Relaxed structures from a DFT study of Si3H8 adsorbed on Si-terminated MnP-type RhSi(011) (axes b < a < c) precovered with 12.6 Si per nm²

They can include metastable forms and reference structures, such as a clean host or a free molecule. Learned potentials proposed many of the starting structures, and made any amorphous part.

A slab (H8Rh48Si71), relaxed in rev-vdW-DF2 with the first 48 atoms held:
127
Lattice="13.2151 0 0 -5.5688 11.9845 0 0 0 27.5" pbc="T T F"
Si 12.645 1.027 6
Si 5.431 1.414 6
Si 7.949 4.023 6
Si 0.735 4.41 6
Si 3.253 7.019 6
Si 9.255 7.406 6
Si -1.443 10.016 6
Si 4.559 10.403 6
Rh 10.353 0.718 6.726
Rh 1.421 2.201 6.726
Rh 5.657 3.714 6.726
Rh 9.94 5.197 6.726
Rh 0.961 6.71 6.726
Rh 5.244 8.194 6.726
Rh -3.735 9.707 6.726
Rh 0.548 11.19 6.726
Rh 3.475 0.243 6.992
Rh 7.711 1.756 6.992
Rh -1.221 3.239 6.992
Rh 3.015 4.752 6.992
Rh 7.298 6.235 6.992
Rh -1.681 7.748 6.992
Rh 2.602 9.231 6.992
Rh 6.838 10.744 6.992
Si 3.701 2.543 7.718
Si 9.702 2.93 7.718
Si -0.995 5.539 7.718
Si 5.006 5.926 7.718
Si 7.524 8.535 7.718
Si 0.31 8.922 7.718
Si 2.828 11.531 7.718
Si -4.386 11.918 7.718
Si 0.161 2.173 8.795
Si 6.162 2.559 8.795
Si 8.68 5.169 8.795
Si 1.466 5.556 8.795
Si 3.984 8.165 8.795
Si -3.23 8.552 8.795
Si -0.712 11.161 8.795
Si 5.289 11.548 8.795
Rh 6.848 0.35 9.521
Rh 11.084 1.863 9.521
Rh 2.152 3.346 9.521
Rh 6.388 4.859 9.521
Rh -2.544 6.343 9.521
Rh 1.692 7.856 9.521
Rh 5.975 9.339 9.521
Rh -3.004 10.852 9.521
Rh 4.213 1.401 9.787
Rh 8.453 2.929 9.818
Rh -0.473 4.404 9.805
Rh 3.763 5.915 9.823
Rh 8.058 7.402 9.789
Rh -0.949 8.913 9.788
Rh 3.341 10.388 9.769
Rh 7.591 11.933 9.764
Si 9.103 0.704 10.535
Si 1.942 1.083 10.519
Si 4.446 3.688 10.533
Si 10.452 4.091 10.49
Si -0.292 6.721 10.507
Si 5.808 7.053 10.492
Si 8.251 9.717 10.464
Si 1.072 10.065 10.479
Si 4.743 9.387 11.545
Si 5.617 0.394 11.581
Si 11.618 0.799 11.572
Si 0.949 3.389 11.6
Si 9.445 6.374 11.631
Si 2.237 6.763 11.57
Si -2.487 9.753 11.606
Si 6.938 3.807 11.663
Rh 6.765 10.613 12.233
Rh 3.323 0.103 12.388
Rh 7.623 1.554 12.401
Rh -1.37 3.051 12.379
Rh 7.156 6.118 12.425
Rh -1.779 7.547 12.41
Rh 2.486 9.079 12.368
Rh 2.919 4.563 12.454
Rh 4.486 7.061 12.538
Rh 8.733 8.559 12.53
Rh -0.227 10.056 12.458
Rh 0.684 1.126 12.64
Rh 4.984 2.586 12.625
Rh 9.205 4.066 12.559
Rh 0.261 5.56 12.574
Rh 4.098 11.541 12.639
Si 5.229 4.848 13.337
Si -2.052 5.328 13.344
Si 0.542 7.923 13.294
Si 6.393 8.404 13.258
Si -4.159 10.848 13.286
Si 1.703 11.287 13.251
Si 9.97 1.825 13.362
Si 2.656 2.347 13.354
Si -0.521 2.231 14.418
Si 1.868 5.558 14.375
Si 5.594 10.43 14.39
Si 6.482 1.441 14.545
Si 3.08 7.707 14.476
Si -1.935 11.224 14.64
Si 3.252 10.073 14.746
Si 7.641 6.78 14.843
Si 7.367 11.904 14.846
Si 9.038 4.871 14.869
Si -1.995 7.746 14.877
Si 4.127 1.511 15.031
Si 8.534 2.579 15.032
Si -0.193 4.505 14.976
Si 5.238 6.514 14.986
Si 9.058 8.624 14.998
Si -0.324 9.511 15.019
Si 1.374 11.171 15.794
Si -2.12 5.589 15.914
Si -3.992 10.787 15.884
H 3.451 4.416 16.108
H 1.115 2.14 17.164
Si 3.57 4.146 17.583
H 6.693 4.901 17.602
H 6.314 2.503 17.694
H 3.043 1.026 18.134
Si 2.241 2.287 18.139
Si 5.821 3.829 18.177
H 3.049 5.37 18.277
H 1.663 2.473 19.506
H 5.94 3.868 19.667

A slab (H8Rh48Si71), relaxed in rev-vdW-DF2 with the first 48 atoms held:
127
Lattice="13.2151 0 0 -5.5688 11.9845 0 0 0 27.5" pbc="T T F"
Si 12.645 1.027 6
Si 5.431 1.414 6
Si 7.949 4.023 6
Si 0.735 4.41 6
Si 3.253 7.019 6
Si 9.255 7.406 6
Si -1.443 10.016 6
Si 4.559 10.403 6
Rh 10.353 0.718 6.726
Rh 1.421 2.201 6.726
Rh 5.657 3.714 6.726
Rh 9.94 5.197 6.726
Rh 0.961 6.71 6.726
Rh 5.244 8.194 6.726
Rh -3.735 9.707 6.726
Rh 0.548 11.19 6.726
Rh 3.475 0.243 6.992
Rh 7.711 1.756 6.992
Rh -1.221 3.239 6.992
Rh 3.015 4.752 6.992
Rh 7.298 6.235 6.992
Rh -1.681 7.748 6.992
Rh 2.602 9.231 6.992
Rh 6.838 10.744 6.992
Si 3.701 2.543 7.718
Si 9.702 2.93 7.718
Si -0.995 5.539 7.718
Si 5.006 5.926 7.718
Si 7.524 8.535 7.718
Si 0.31 8.922 7.718
Si 2.828 11.531 7.718
Si -4.386 11.918 7.718
Si 0.161 2.173 8.795
Si 6.162 2.559 8.795
Si 8.68 5.169 8.795
Si 1.466 5.556 8.795
Si 3.984 8.165 8.795
Si -3.23 8.552 8.795
Si -0.712 11.161 8.795
Si 5.289 11.548 8.795
Rh 6.848 0.35 9.521
Rh 11.084 1.863 9.521
Rh 2.152 3.346 9.521
Rh 6.388 4.859 9.521
Rh -2.544 6.343 9.521
Rh 1.692 7.856 9.521
Rh 5.975 9.339 9.521
Rh -3.004 10.852 9.521
Rh 4.214 1.402 9.785
Rh 8.453 2.929 9.819
Rh -0.473 4.404 9.806
Rh 3.763 5.915 9.821
Rh 8.058 7.402 9.791
Rh -0.949 8.913 9.789
Rh 3.342 10.389 9.769
Rh 7.59 11.933 9.764
Si 9.101 0.704 10.538
Si 1.941 1.084 10.516
Si 4.447 3.689 10.531
Si 10.452 4.09 10.491
Si -0.291 6.72 10.509
Si 5.808 7.052 10.493
Si 8.249 9.717 10.464
Si 1.072 10.066 10.479
Si 4.744 9.387 11.546
Si 5.62 0.394 11.581
Si 11.617 0.8 11.573
Si 0.946 3.389 11.599
Si 9.444 6.373 11.632
Si 2.237 6.763 11.57
Si -2.486 9.75 11.604
Si 6.938 3.808 11.665
Rh 6.766 10.615 12.235
Rh 3.322 0.102 12.377
Rh 7.624 1.556 12.411
Rh -1.369 3.052 12.382
Rh 2.918 4.561 12.445
Rh 7.155 6.118 12.433
Rh -1.779 7.546 12.41
Rh 2.486 9.08 12.363
Rh 4.486 7.061 12.537
Rh 8.733 8.558 12.527
Rh -0.228 10.056 12.458
Rh 0.685 1.127 12.639
Rh 4.984 2.585 12.619
Rh 9.205 4.066 12.56
Rh 0.263 5.561 12.577
Rh 4.099 11.541 12.639
Si 2.659 2.347 13.348
Si 5.223 4.845 13.337
Si -2.052 5.328 13.345
Si 0.545 7.922 13.297
Si 6.394 8.401 13.259
Si -4.157 10.848 13.279
Si 1.703 11.285 13.251
Si 9.972 1.825 13.367
Si -0.52 2.225 14.421
Si 1.876 5.546 14.376
Si 5.594 10.423 14.391
Si 3.078 7.705 14.474
Si 6.481 1.433 14.554
Si -1.933 11.224 14.627
Si 3.251 10.07 14.741
Si 7.365 11.898 14.841
Si 9.036 4.871 14.87
Si 7.632 6.775 14.855
Si -1.997 7.742 14.878
Si 4.126 1.511 15.029
Si 8.531 2.578 15.033
Si -0.193 4.501 14.973
Si 5.227 6.5 14.993
Si 9.054 8.617 14.996
Si -0.327 9.508 15.02
Si 1.375 11.163 15.792
Si -2.119 5.585 15.912
Si -3.991 10.783 15.872
H 3.359 4.652 16.477
H 1.442 1.885 16.976
H 5.203 3.467 17.519
Si 3.793 3.927 17.718
H -1.177 11.698 17.767
Si 2.319 2.145 18.163
Si 3.501 0.235 18.849
H 3.779 4.908 18.85
H 1.418 2.553 19.292
H -2.981 11.129 19.305
H 4.364 0.641 20.003

A slab (H8Rh48Si71), relaxed in rev-vdW-DF2 with the first 48 atoms held:
127
Lattice="13.2151 0 0 -5.5688 11.9845 0 0 0 27.5" pbc="T T F"
Si 12.645 1.027 6
Si 5.431 1.414 6
Si 7.949 4.023 6
Si 0.735 4.41 6
Si 3.253 7.019 6
Si 9.255 7.406 6
Si -1.443 10.016 6
Si 4.559 10.403 6
Rh 10.353 0.718 6.726
Rh 1.421 2.201 6.726
Rh 5.657 3.714 6.726
Rh 9.94 5.197 6.726
Rh 0.961 6.71 6.726
Rh 5.244 8.194 6.726
Rh -3.735 9.707 6.726
Rh 0.548 11.19 6.726
Rh 3.475 0.243 6.992
Rh 7.711 1.756 6.992
Rh -1.221 3.239 6.992
Rh 3.015 4.752 6.992
Rh 7.298 6.235 6.992
Rh -1.681 7.748 6.992
Rh 2.602 9.231 6.992
Rh 6.838 10.744 6.992
Si 3.701 2.543 7.718
Si 9.702 2.93 7.718
Si -0.995 5.539 7.718
Si 5.006 5.926 7.718
Si 7.524 8.535 7.718
Si 0.31 8.922 7.718
Si 2.828 11.531 7.718
Si -4.386 11.918 7.718
Si 0.161 2.173 8.795
Si 6.162 2.559 8.795
Si 8.68 5.169 8.795
Si 1.466 5.556 8.795
Si 3.984 8.165 8.795
Si -3.23 8.552 8.795
Si -0.712 11.161 8.795
Si 5.289 11.548 8.795
Rh 6.848 0.35 9.521
Rh 11.084 1.863 9.521
Rh 2.152 3.346 9.521
Rh 6.388 4.859 9.521
Rh -2.544 6.343 9.521
Rh 1.692 7.856 9.521
Rh 5.975 9.339 9.521
Rh -3.004 10.852 9.521
Rh 4.213 1.4 9.785
Rh 8.452 2.928 9.815
Rh -0.473 4.405 9.8
Rh 3.762 5.915 9.815
Rh 8.056 7.4 9.789
Rh -0.949 8.911 9.786
Rh 3.343 10.39 9.768
Rh 7.589 11.931 9.761
Si 9.1 0.705 10.54
Si 1.939 1.082 10.518
Si 4.447 3.688 10.528
Si 10.451 4.092 10.486
Si -0.289 6.717 10.517
Si 5.805 7.051 10.503
Si 8.249 9.716 10.463
Si 1.072 10.065 10.477
Si 4.744 9.38 11.548
Si 5.619 0.391 11.581
Si 11.617 0.796 11.569
Si 0.943 3.387 11.599
Si 9.439 6.372 11.631
Si 2.236 6.761 11.572
Si -2.486 9.748 11.602
Si 6.936 3.808 11.665
Rh 6.768 10.614 12.232
Rh 3.32 0.101 12.379
Rh 7.623 1.556 12.409
Rh -1.37 3.059 12.356
Rh 2.914 4.549 12.426
Rh 7.153 6.117 12.447
Rh -1.78 7.543 12.404
Rh 2.483 9.084 12.352
Rh 4.481 7.055 12.546
Rh 8.734 8.555 12.523
Rh -0.231 10.052 12.455
Rh 0.68 1.127 12.638
Rh 4.982 2.583 12.617
Rh 9.201 4.064 12.554
Rh 0.271 5.564 12.593
Rh 4.101 11.543 12.642
Si 1.7 11.286 13.245
Si 2.659 2.34 13.349
Si 5.212 4.842 13.341
Si -2.057 5.328 13.333
Si 0.55 7.918 13.301
Si 6.393 8.393 13.258
Si -4.152 10.844 13.273
Si 9.98 1.826 13.376
Si -0.588 2.204 14.415
Si 1.903 5.487 14.404
Si 5.587 10.4 14.384
Si 3.057 7.688 14.468
Si 6.467 1.428 14.553
Si -1.938 11.238 14.638
Si 3.237 10.051 14.723
Si 7.359 11.878 14.803
Si -0.217 4.478 14.948
Si 9.012 4.883 14.856
Si 7.594 6.779 14.884
Si -2.006 7.738 14.871
Si 8.511 2.59 15.006
Si 5.179 6.463 15.033
Si 9.041 8.611 14.996
Si -0.339 9.508 15.013
Si 4.113 1.532 15.059
Si 1.373 11.152 15.788
Si -2.133 5.576 15.894
Si -4.005 10.781 15.867
H 10.071 0.462 16.515
H 6.746 9.599 17.442
H 0.295 1.298 17.833
H 4.409 9.03 17.766
Si 10.49 0.209 17.932
H -1.342 3.079 18.046
Si 5.511 9.936 18.218
Si 12.226 1.693 18.488
H 9.309 0.511 18.804
H 5.783 9.673 19.664
H -0.78 1.699 19.968

A slab (H8Rh48Si71), relaxed in rev-vdW-DF2 with the first 48 atoms held:
127
Lattice="13.2151 0 0 -5.5688 11.9845 0 0 0 27.5" pbc="T T F"
Si 12.645 1.027 6
Si 5.431 1.414 6
Si 7.949 4.023 6
Si 0.735 4.41 6
Si 3.253 7.019 6
Si 9.255 7.406 6
Si -1.443 10.016 6
Si 4.559 10.403 6
Rh 10.353 0.718 6.726
Rh 1.421 2.201 6.726
Rh 5.657 3.714 6.726
Rh 9.94 5.197 6.726
Rh 0.961 6.71 6.726
Rh 5.244 8.194 6.726
Rh -3.735 9.707 6.726
Rh 0.548 11.19 6.726
Rh 3.475 0.243 6.992
Rh 7.711 1.756 6.992
Rh -1.221 3.239 6.992
Rh 3.015 4.752 6.992
Rh 7.298 6.235 6.992
Rh -1.681 7.748 6.992
Rh 2.602 9.231 6.992
Rh 6.838 10.744 6.992
Si 3.701 2.543 7.718
Si 9.702 2.93 7.718
Si -0.995 5.539 7.718
Si 5.006 5.926 7.718
Si 7.524 8.535 7.718
Si 0.31 8.922 7.718
Si 2.828 11.531 7.718
Si -4.386 11.918 7.718
Si 0.161 2.173 8.795
Si 6.162 2.559 8.795
Si 8.68 5.169 8.795
Si 1.466 5.556 8.795
Si 3.984 8.165 8.795
Si -3.23 8.552 8.795
Si -0.712 11.161 8.795
Si 5.289 11.548 8.795
Rh 6.848 0.35 9.521
Rh 11.084 1.863 9.521
Rh 2.152 3.346 9.521
Rh 6.388 4.859 9.521
Rh -2.544 6.343 9.521
Rh 1.692 7.856 9.521
Rh 5.975 9.339 9.521
Rh -3.004 10.852 9.521
Rh 4.214 1.401 9.784
Rh 8.453 2.929 9.815
Rh -0.474 4.404 9.801
Rh 3.762 5.916 9.815
Rh 8.056 7.4 9.79
Rh -0.949 8.91 9.787
Rh 3.343 10.389 9.768
Rh 7.589 11.931 9.762
Si 9.102 0.704 10.534
Si 1.938 1.084 10.514
Si 4.447 3.69 10.525
Si 10.45 4.092 10.489
Si -0.289 6.717 10.517
Si 5.805 7.051 10.503
Si 8.248 9.715 10.464
Si 1.071 10.064 10.478
Si 4.744 9.378 11.547
Si 5.616 0.387 11.578
Si 11.617 0.795 11.571
Si 0.94 3.389 11.598
Si 9.44 6.371 11.632
Si 2.236 6.763 11.572
Si -2.487 9.743 11.603
Si 6.937 3.809 11.664
Rh 6.766 10.612 12.234
Rh 3.317 0.097 12.368
Rh 7.623 1.551 12.396
Rh -1.373 3.054 12.366
Rh 2.915 4.551 12.425
Rh 7.154 6.116 12.448
Rh -1.78 7.541 12.409
Rh 2.484 9.084 12.354
Rh 4.482 7.057 12.546
Rh 8.732 8.555 12.526
Rh -0.231 10.052 12.459
Rh 0.681 1.125 12.638
Rh 4.982 2.581 12.609
Rh 9.202 4.062 12.559
Rh 0.271 5.565 12.593
Rh 4.099 11.54 12.634
Si 1.703 11.284 13.245
Si 2.656 2.343 13.341
Si 5.212 4.841 13.338
Si -2.056 5.326 13.339
Si 0.553 7.917 13.303
Si 6.392 8.395 13.262
Si -4.159 10.844 13.276
Si 9.971 1.822 13.367
Si -0.555 2.211 14.416
Si 1.906 5.491 14.404
Si 5.589 10.409 14.388
Si 6.48 1.429 14.54
Si 3.059 7.693 14.469
Si -1.932 11.218 14.62
Si 3.244 10.057 14.732
Si 7.36 11.886 14.83
Si 9.013 4.875 14.864
Si 7.593 6.769 14.882
Si -2.012 7.735 14.876
Si 4.125 1.508 15.01
Si 8.523 2.578 15.026
Si -0.212 4.486 14.95
Si 5.178 6.458 15.031
Si 9.035 8.607 15
Si -0.334 9.495 15.021
Si 1.373 11.158 15.787
Si -2.133 5.573 15.9
Si -3.992 10.779 15.868
H 1.438 2.264 16.775
H 5.007 3.949 17.075
H 4.217 0.094 17.799
H 6.798 2.514 17.862
Si 1.7 2.042 18.231
Si 5.444 3.056 18.194
Si 3.906 1.321 18.599
H 0.701 1.058 18.748
H 1.493 3.344 18.938
H 5.557 3.891 19.431
H 4.026 0.947 20.047

A slab (H8Rh48Si71), relaxed in rev-vdW-DF2 with the first 48 atoms held:
127
Lattice="13.2151 0 0 -5.5688 11.9845 0 0 0 27.5" pbc="T T F"
Si 12.645 1.027 6
Si 5.431 1.414 6
Si 7.949 4.023 6
Si 0.735 4.41 6
Si 3.253 7.019 6
Si 9.255 7.406 6
Si -1.443 10.016 6
Si 4.559 10.403 6
Rh 10.353 0.718 6.726
Rh 1.421 2.201 6.726
Rh 5.657 3.714 6.726
Rh 9.94 5.197 6.726
Rh 0.961 6.71 6.726
Rh 5.244 8.194 6.726
Rh -3.735 9.707 6.726
Rh 0.548 11.19 6.726
Rh 3.475 0.243 6.992
Rh 7.711 1.756 6.992
Rh -1.221 3.239 6.992
Rh 3.015 4.752 6.992
Rh 7.298 6.235 6.992
Rh -1.681 7.748 6.992
Rh 2.602 9.231 6.992
Rh 6.838 10.744 6.992
Si 3.701 2.543 7.718
Si 9.702 2.93 7.718
Si -0.995 5.539 7.718
Si 5.006 5.926 7.718
Si 7.524 8.535 7.718
Si 0.31 8.922 7.718
Si 2.828 11.531 7.718
Si -4.386 11.918 7.718
Si 0.161 2.173 8.795
Si 6.162 2.559 8.795
Si 8.68 5.169 8.795
Si 1.466 5.556 8.795
Si 3.984 8.165 8.795
Si -3.23 8.552 8.795
Si -0.712 11.161 8.795
Si 5.289 11.548 8.795
Rh 6.848 0.35 9.521
Rh 11.084 1.863 9.521
Rh 2.152 3.346 9.521
Rh 6.388 4.859 9.521
Rh -2.544 6.343 9.521
Rh 1.692 7.856 9.521
Rh 5.975 9.339 9.521
Rh -3.004 10.852 9.521
Rh 4.214 1.401 9.787
Rh 8.452 2.929 9.818
Rh -0.473 4.405 9.803
Rh 3.763 5.915 9.819
Rh 8.058 7.402 9.791
Rh -0.949 8.914 9.788
Rh 3.342 10.389 9.768
Rh 7.59 11.931 9.764
Si 9.1 0.704 10.539
Si 1.942 1.081 10.519
Si 4.447 3.688 10.53
Si 10.451 4.091 10.488
Si -0.292 6.721 10.509
Si 5.808 7.053 10.492
Si 8.251 9.717 10.467
Si 1.072 10.066 10.478
Si 4.744 9.389 11.546
Si 5.619 0.393 11.582
Si 11.617 0.796 11.571
Si 0.945 3.385 11.598
Si 9.443 6.375 11.632
Si 2.236 6.762 11.569
Si -2.485 9.754 11.607
Si 6.936 3.807 11.665
Rh 6.766 10.614 12.237
Rh 3.322 0.102 12.388
Rh 7.624 1.556 12.411
Rh -1.372 3.053 12.367
Rh 2.919 4.556 12.434
Rh 7.153 6.118 12.431
Rh -1.778 7.547 12.41
Rh 2.486 9.081 12.357
Rh 4.484 7.061 12.535
Rh 8.734 8.56 12.533
Rh -0.226 10.055 12.459
Rh 0.683 1.126 12.639
Rh 4.982 2.582 12.621
Rh 9.203 4.066 12.557
Rh 0.266 5.561 12.575
Rh 4.099 11.542 12.641
Si 5.219 4.844 13.337
Si -2.055 5.329 13.335
Si 0.547 7.92 13.3
Si 6.392 8.401 13.258
Si -4.155 10.848 13.288
Si 1.703 11.286 13.252
Si 9.974 1.825 13.369
Si 2.66 2.345 13.357
Si -0.548 2.216 14.413
Si 1.884 5.523 14.375
Si 5.592 10.421 14.393
Si 3.068 7.705 14.464
Si 6.472 1.441 14.553
Si -1.932 11.244 14.647
Si 3.249 10.067 14.741
Si 7.364 11.894 14.841
Si -0.205 4.489 14.943
Si 9.036 4.876 14.866
Si 7.637 6.785 14.851
Si -1.989 7.744 14.88
Si 8.525 2.584 15.025
Si 5.227 6.506 14.986
Si 9.063 8.625 15.001
Si -0.33 9.518 15.02
Si 4.121 1.537 15.065
Si 1.376 11.164 15.795
Si -2.113 5.581 15.906
Si -3.99 10.792 15.886
H 3.719 4.643 16.611
H 0.824 2.551 17.184
H 0.627 6.743 17.263
H 2.684 7.892 17.839
Si 3.055 4.718 17.955
Si 1.823 6.712 18.162
Si 1.8 2.761 18.298
H 2.699 1.57 18.369
H 4.148 4.763 18.982
H 1.035 2.867 19.578
H 1.349 6.838 19.574
